Simulation summary

Within LAK on r2SCAN geometries, 4H-SiC (P63mc) with Ga on 6.25% of the C sites (3.0×10²¹ cm⁻³) (periodic array of neutral dopants, site beside 4 Si (hexagonal), at the undoped r2SCAN lattice, site symmetry 3m, no spin-orbit coupling) (remark: not checked against measurements; another form is close in energy, and other methods may prefer it; the valence band edge is ill-defined) is found to have a calculated mean energy of the third-lowest minority-spin impurity band in the gap (above the valence band edge) of 1.92 eV, a calculated bottom of the third-lowest minority-spin impurity band in the gap (above the valence band edge) of 0.91 eV, a calculated top of the third-lowest minority-spin impurity band in the gap (above the valence band edge) of 2.74 eV, a filling of the third-lowest minority-spin impurity band in the gap of 40 %, a share on Ga of the third-lowest minority-spin impurity band in the gap of 36 % and a share on Ga's neighbors of the third-lowest minority-spin impurity band in the gap of 32 %.
Within HSE06 on r2SCAN geometries, 4H-SiC:Sb (P63mc, [Sb] = 3.0×10²¹ cm⁻³, 6.25% of C sites) (periodic array of neutral dopants, site beside 4 Si (hexagonal), at the undoped r2SCAN lattice, site symmetry 3m, no spin-orbit coupling) (remark: not checked against measurements; another form is close in energy, and other methods may prefer it; the valence band edge is ill-defined) is found to have a calculated mean energy of the third-lowest minority-spin impurity band in the gap (above the valence band edge) of 2.67 eV, a calculated bottom of the third-lowest minority-spin impurity band in the gap (above the valence band edge) of 1.93 eV, a calculated top of the third-lowest minority-spin impurity band in the gap (above the valence band edge) of 3.25 eV, a filling of the third-lowest minority-spin impurity band in the gap of 11 %, a share on Sb of the third-lowest minority-spin impurity band in the gap of 18 % and a share on Sb's neighbors of the third-lowest minority-spin impurity band in the gap of 30 %.
P63mc GaN containing 2.7×10²¹ cm⁻³ of Ge_N substitutional defects (6.25% of N sites) (periodic array of neutral dopants, at the undoped r2SCAN lattice, no spin-orbit coupling) was studied in TASK on r2SCAN geometries (remark: not checked against measurements; the valence band edge is ill-defined), where its calculated mean energy of the third-lowest minority-spin impurity band in the gap (above the valence band edge) equals 1.77 eV, its calculated bottom of the third-lowest minority-spin impurity band in the gap (above the valence band edge) equals 0.97 eV, its calculated top of the third-lowest minority-spin impurity band in the gap (above the valence band edge) equals 2.39 eV, its filling of the third-lowest minority-spin impurity band in the gap equals 39 %, its share on Ge of the third-lowest minority-spin impurity band in the gap equals 34 % and its share on Ge's neighbors of the third-lowest minority-spin impurity band in the gap equals 29 %.